DFT results

Cs2 I6 Mn1 Sr1 (Fm-3m)
functional: DFT (LDA)
magnetization M: 0.50 μ_B/atom

LaIn (Imma)
functional: optB88-vdW
volume per atom: 30.9 Å³ per atom

Cd1 Cu2 O3 Se1 Si1 (Cm)
functional: DFT-PBEsol
minimum optical phonon frequency ω_min at the Γ point (imaginary modes negative): 58.72 cm^-1

chalcopyrite-type zinc tin phosphide, under uniaxial strain of -3% in the [110] direction
functional: DFT (r2SCAN)
theoretical band-gap energy: 1.11 eV
observed: unstrained ZnSnP2 (chalcopyrite, I-42d): band gap = 1.45 eV

Co1 O3 Ta1 (R-3)
functional: PET-OMat-S (machine-learned potential)
volume per atom: 11.6 Å³ per atom

Nb1 Zn3 Zr2 (P4/mmm)
functional: HISS
theoretical band-gap energy: 0.00 eV

Ge2 Pd3 Pt3 Si1 (P-6)
functional: PBEsol+DMFT
largest screened d-shell local moment in the paramagnetic phase: 0.007 μ_B
largest instantaneous d-shell magnetic moment: 0.732 μ_B
quasiparticle mass enhancement: 1.011

Al1 Ga3 N3 Sb1 (Cm)
functional: BEEF-vdW
density of states N(E) averaged over approximately E_F ± 0.2 eV: 0.055 states/eV per atom

Ag2 S1 Si1 Te3 Zn1 (Cm)
functional: DFT (r2SCAN)
hole eff. mass (directional harmonic avg.): 0.522 m_e

In1 S2 Sc1 (P63/mmc), -4.5% biaxial strain parallel to (0001), zero out-of-plane strain
functional: DFT-PBEsol
remark: without LO-TO splitting
highest phonon wavenumber at q = 0 (without LO–TO splitting): 397 cm^-1

ordered Sc0.5In0.25Al0.25N (R-3m)
functional: DFT-PBEsol
bulk modulus B_0: 213 GPa

Pt5 Ta1 (Cmmm), under an applied pressure of 2 GPa
functional: DFT-PBEsol
density of states N(E) averaged over approximately E_F ± 0.2 eV: 0.733 states/eV per atom